Simulation summary

With HSE06, we obtain for Si hopping along Si⁴⁺-O-Si⁴⁺ in amorphous SiO2 with an oxygen vacancy (across 27: Si-O-Si 132°) at -5.0% strain a form. energy w.r.t. the atom in c-Si of 2.83 eV and an energy difference for the hop (final minus initial) of -0.372 eV. Calculations on P hopping along Si⁰-Si³⁺-O at a Si(110)/SiO2 interface, model C (entry 40: Si-Si 2.34 Å, Si-O-Si 140°) with PET-MAD (a learned potential) yield a form. energy w.r.t. the atom in c-Si of 2.93 eV and an energy difference for the hop (final minus initial) of 1.30 eV. Calculations on the elementary diffusion step of xenon along O–Si(IV)–O at the SiO2/Si(111) interface with -2.4% applied strain (model A, around site 22, Si–O–Si bridge angles 141° and 128°) with PET-MAD (a learned potential) yield a form. energy w.r.t. the atom in c-Si of -7.02 eV and an energy difference for the hop (final minus initial) of -0.0919 eV. Calculations on boron diffusion via the Si²⁺–O–Si⁴⁺ bridge (across site 28, ∠Si–O–Si = 158°) in Si(001)/SiO2 interface model B strained by -1.2% with PET-MAD (a learned potential) yield a form. energy w.r.t. the atom in c-Si of 2.31 eV and an energy difference for the hop (final minus initial) of -0.532 eV. With PET-MAD (a learned potential), we obtain for the As diffusion step along (NH)_O–Si⁴⁺–O in Si(111)/SiO2 interface model D (around site 14, ∠Si–O–Si = 133° and 164°) a form. energy w.r.t. the atom in c-Si of 5.64 eV and an energy difference for the hop (final minus initial) of -0.521 eV. With PET-MAD (a learned potential), we obtain for O hopping along Si⁴⁺-SiH2(for O)-Si⁴⁺ in amorphous SiO2, model C (across 46: Si-O-Si 162°) a form. energy w.r.t. the atom in c-Si of -2.35 eV and an energy difference for the hop (final minus initial) of 1.32 eV. Calculations on C hopping along Si⁰-Ge(for Si³⁺)-O at a Si(110)/SiO2 interface, model G (entry 7: Si-Si 2.42 Å, Si-O-Si 128°) at +4.0% strain with PET-MAD (a learned potential) yield a form. energy w.r.t. the atom in c-Si of 2.00 eV and an energy difference for the hop (final minus initial) of 0.573 eV. With PET-MAD (a learned potential), we obtain for C moving between two O atoms bonded to the same Si⁴⁺ at the Si(110)/SiO2 interface (model A, around site 8, with Si–O–Si angles of 129° and 153°) a form. energy w.r.t. the atom in c-Si of 4.44 eV and an energy difference for the hop (final minus initial) of -0.172 eV. Calculations on oxygen diffusing along Si(2+)-NH-Si(4+), where NH replaces O, at the SiO2-on-Si(001) interface subjected to +1.5% strain (model B, across 22, Si-O-Si angle 151 degrees) with PET-MAD (a learned potential, repeats: 2x2x1) yield a form. energy w.r.t. the atom in c-Si of 2.47 eV and a migration energy of 1.42 eV. With r²SCAN (CP2K, on a learned potential's structure), we obtain for Si migration along the O–Ir–O path (Ir replacing Si⁴⁺) at the Si(110)/SiO2 interface (model D, around site 29, Si–O–Si angles of 158° and 144°) a form. energy w.r.t. the atom in c-Si of -0.219 eV and an energy difference for the hop (final minus initial) of 0.438 eV. Calculations on I hopping along NH(for O)-Ge(for Si⁴⁺)-O in amorphous SiO2, model A (around 116: Si-O-Si 154° and 141°) with PET-MAD (a learned potential) yield a form. energy w.r.t. the atom in c-Si of -0.805 eV and a migration energy of 1.57 eV. With PET-MAD (a learned potential), we obtain for Pb hopping in a-SiO2 (path Ge–O–Sn, Ge and Sn co-substituted for Si⁴⁺, model A, across 18, θ(Si–O–Si) = 132°) a form. energy w.r.t. the atom in c-Si of -0.523 eV and an energy difference for the hop (final minus initial) of -1.01 eV. With PET-MAD (a learned potential), we obtain for O hopping along O-Si⁴⁺-O in amorphous SiO2, model B (around 50: Si-O-Si 129° and 134°) at -2.1% strain a form. energy w.r.t. the atom in c-Si of 4.32 eV and a migration energy of 1.86 eV. Calculations on Pt hopping along O-Si⁴⁺-O in amorphous SiO2, model F (around 47: Si-O-Si 126° and 128°) with PET-MAD (a learned potential) yield a form. energy w.r.t. the atom in c-Si of 5.98 eV and an energy difference for the hop (final minus initial) of -2.66 eV. Calculations on As migration along the Si⁰-Si¹⁺-O path at a thick Si(001)/SiO2 interface (model G, entry 26, Si-Si bond length 2.33 Å, Si-O-Si bond angle 137°) with HSE06 yield a form. energy w.r.t. the atom in c-Si of 2.77 eV, an energy difference for the hop (final minus initial) of -0.765 eV and a migration energy of 0.724 eV. With r²SCAN (VASP, relaxed), we obtain for Si hopping along Si¹⁺-Ge(for Si¹⁺)-O at a Si(111)/SiO2 interface, model A (entry 16: Si-Si 2.30 Å, Si-O-Si 135°) a form. energy w.r.t. the atom in c-Si of 0.789 eV and an energy difference for the hop (final minus initial) of 0.0703 eV. Calculations on a-SiO2 model E with Ge migrating along O-Si(IV)-O around site 31 (Si-O-Si = 120° and 120°) with PET-MAD (a learned potential) yield a form. energy w.r.t. the atom in c-Si of 3.35 eV and a migration energy of 0.952 eV. Calculations on Al hopping along O-Si⁴⁺-O at a thick rough Si(001)/SiO2 interface, model C (around 14: Si-O-Si 132° and 160°) at -1.4% strain with HSE06 yield a form. energy w.r.t. the atom in c-Si of 1.96 eV, an energy difference for the hop (final minus initial) of 0.676 eV and a migration energy of 2.29 eV. With HSE06, we obtain for the sulfur migration step along a linkage running from substitutional Ge at the Si(0) position through Si(II) to O at the interface between Si(111) and SiO2 (model C, entry no. 45, r(Si–Si) = 2.42 Å, θ(Si–O–Si) = 139°) a form. energy w.r.t. the atom in c-Si of -2.66 eV, an energy difference for the hop (final minus initial) of 2.41 eV and a migration energy of 3.67 eV. With r²SCAN (VASP, relaxed, test path: True), we obtain for the carbon jump along O–Si(IV)–NH, with the NH group replacing oxygen, at a thick interface between Si(001) and SiO2 at a strain of +6.0% (site 18 of model A, Si–O–Si angles of 136° and 129°) a form. energy w.r.t. the atom in c-Si of 4.26 eV and a migration energy of 2.31 eV. With r²SCAN (VASP, relaxed, arrangements: 3), we obtain for Si hopping along CH2(for O)-Si⁴⁺-CH2(for O) at a Si(001)/SiO2 interface, model A (around 19: Si-O-Si 144° and 155°) a form. energy w.r.t. the atom in c-Si of 3.18 eV and an energy difference for the hop (final minus initial) of 0.605 eV. Calculations on As migration along the Ge–CH2–Si⁴⁺ path at the Si(111)/SiO2 interface under -8.0% strain (Ge replacing Si³⁺, CH2 replacing O, model A, across 33, Si–O–Si angle 149°) with PET-MAD (a learned potential) yield a form. energy w.r.t. the atom in c-Si of 2.62 eV and an energy difference for the hop (final minus initial) of 0.0221 eV. Calculations on the interfacial H diffusion step along O-Si⁴⁺-O in thick Si(001)/SiO2 with interface roughness (model A, site 45, θ(Si-O-Si) = 156° and 132°, strain -1.5%) with HSE06 yield a form. energy w.r.t. the atom in c-Si of 0.404 eV and a migration energy of 1.09 eV. With r²SCAN (CP2K, on a learned potential's structure), we obtain for Si migration along the O–Sn–O path (Sn replacing Si⁴⁺) at the Si(110)/SiO2 interface (model D, around site 18, Si–O–Si angles of 130° and 127°) a form. energy w.r.t. the atom in c-Si of 1.77 eV and an energy difference for the hop (final minus initial) of 0.255 eV.